Calculated properties

aqueous cleavage of the Si-Si bond of SiH(OSiH3)(SiH3)-SiH3 (a cluster model of silicon's native oxide) by water, 3 further explicit waters, in pure water, an alternative to the lowest path found, associative path / ωB97M-V/SMD//B3LYP-D4 (remark: this method missed its lab check) / Δ‡G at 25 °C (greatest increase from the reactants or any preceding local minimum): 106.3 kJ mol⁻¹
IrSi(011) surface step from IrCl(CO)3* + SiI3* to Ir(CO)3* + SiClI3* (terminating layer Si, crystal axes b < a < c) / rev-vdW-DF2 (remark: further bonds break past the saddle) / breaking Ir-Cl bond distance at the TS: 2.83 Å / d(Cl–Si) at the transition state for the incipient bond: 2.93 Å / ν‡ (magnitude of the imaginary frequency, fixed slab): 100 cm^-1 / net Bader charge of the adsorbate at the transition state: -0.54 e / ZPE difference between transition state and initial state: -0.01 eV
Co (space group Fm-3m), F trapped at a vacancy, ferromagnetic, vacancies in equilibrium, under 1 bar of F2, if no compound forms / PBEsol on rescaled RPBE geometries (remark: not checked against measurements) / log₁₀ ceq (dissolved F atoms per host atom, T = 100 °C): -14.4 / log₁₀ ceq (dissolved F atoms per host atom, T = 400 °C): -9.1 / log₁₀ ceq (dissolved F atoms per host atom, T = 800 °C): -6.6
amorphous InGaZnO4 cooled from the melt at 270 K/ps, Zn atom (bonded to 4 O; 4.00 Å from the defect) at an O vacancy holding two H (charge 0; as two H on metals; the missing O was bonded to 1 In, 1 Ga and 2 Zn; nearest metals Ga at 1.8 Å, Zn at 2.0 Å, In at 2.2 Å, Zn at 2.3 Å and In at 3.6 Å) / r²SCAN (remark: not checked against measurements; a learned potential made the glass; with the core hole its sign may differ) / Zn 1s BE shift (initial state only) vs. mean Zn BE of the defect-free film: -0.42 eV / Zn 1s BE shift (initial state only, same atom, defective minus pristine): 0.03 eV
hydroxylated hexagonal La2O3(0001), with 10.0 OH per nm², butanethiol adsorbed, 1.20 nm² cell, gas at 10 Pa / transition-state theory on ωB97M-V//r2SCAN+rVV10 (remark: not checked against measurements; includes a rearrangement of the surface; the slab has a lower form; the surface has many forms, and lower ones may exist) / log10 of the fractional coverage of physisorbed or chemisorbed intact molecules in equilibrium with the gas at 250 °C, not counting reactions: -6.8
Se-site CH substitutional in a freestanding trigonal-prismatic (2H) MoSe2 monolayer / dielectric-dependent range-separated hybrid r2SCAN / charge state with the lowest formation energy at midgap EF: -1 e / stable charge state, max.: 0.00 e / q_min (stable charge states): -1 e
GaN:Hf with compensating cation vacancies, layered hexagonal with the layers fixed flat, cation-site fractions 18.8% Hf and 6.25% vacant, stress-free, one quasi-random Ga36Hf9N48 cell / r²SCAN (remark: not checked against measurements) / total energy difference with respect to the wurtzite phase: 240.1 meV per formula unit
the gas-phase reaction GaMe2(nBu) → GaHMe2 + C4H8, C4H8: 1-butene / r2SCAN-D4//PBE0-D3(BJ) (remark: the same calculation in ωB97M-V missed its lab check) / single-step barrier height in enthalpy at 298 K: 119.2 kJ mol⁻¹
Si2N2O (space group Cmc21), vacancy of O, net spin 0 μB at charge +2 and 1 μB at charge +1 / HSE (remark: one charge is never the lowest (negative U); such values missed their lab check) / ΔE_rel at q = +2, initial geometry q = +1: 1.98 eV / electron–phonon coupling strength (Huang–Rhys factor) in charge state +2, from the geometry of charge state +1: 65 / effective phonon energy ħΩ in charge state +2, along the +2/+1 configuration coordinate: 28 meV / ΔE_rel at q = +1, initial geometry q = +2: 2.31 eV / electron–phonon coupling strength (Huang–Rhys factor) in charge state +1, from the geometry of charge state +2: 63 / effective phonon energy ħΩ in charge state +1, along the +2/+1 configuration coordinate: 34 meV
cadmium telluride (CdTe) (space group F-43m, #216), cleavage fracture on (111) planes, cut between atomic planes 2.84 Å apart, with Cd outermost on one side and Te on the other / r²SCAN / surface broken bond density Db: 5.4 per nm² / longitudinal stiffness coefficient C_nnnn along the plane normal n: 67 GPa
B2 RhY / PBEsol + Boltzmann transport with electron-phonon scattering (remark: the same calculation in r2SCAN missed its lab check; may not be converged) / resistivity due to electron-phonon scattering at 295 K: 6.64 μΩ·cm / electron mean free path λ at 295 K, from the ρλ product and the phonon-limited resistivity: 22.0 nm
Hf(NMe2)4 adsorbed on diamond(100)-(2×1), with one H on each dimer atom, coverage 0.99 per nm², intact / RPBE-D3//r2SCAN+rVV10 (remark: not checked against measurements) / adsorption energy, negative when adsorption is favourable: -0.71 eV